[r2SCAN molecular dynamics] fluorinated (-111) surface of monoclinic HfO2 with 18.3 fluorine atoms per square nanometer, one impact of a neutral 25 eV Br atom, perpendicular impact on a slab at 0 K, lateral offsets of 1.14 Å from F lying 1.0 Å above the uppermost host atom and 1.30 Å from Hf lying 0.5 Å below it, depth positive below that atom (remark: one trajectory, not a mean): net potential-energy increase ΔEp after 323.3 fs = 9.19 eV, net potential-energy increase ΔEp after 365.3 fs = 7.70 eV